Calculated properties

Within r2SCAN+rVV10, polar o-Hf0.5Zr0.5O2(001) (space group Pca2_1) between TaC(001) electrodes in short circuit (8 cation planes thick, ordered alloy, rock-salt TaC strained to fit the film, abrupt single-domain model, polarization counted from cubic fluorite, at the interface that the polarization points toward) (remark: not checked against measurements; the electrode is strained by up to 5.3%) is found to have a 2D density of O(film)···Ta(electrode) close contacts of 7.6 per nm², a smallest interatomic separation between film-side O and electrode-side Ta of 2.09 angstrom, an average length of interfacial contacts between O atoms of the film and Ta atoms of the electrode of 2.10 angstrom, a 2D density of Hf(film)···C(electrode) close contacts of 3.8 per nm², a smallest interatomic separation between film-side Hf and electrode-side C of 2.43 angstrom and an average length of interfacial contacts between Hf atoms of the film and C atoms of the electrode of 2.45 angstrom.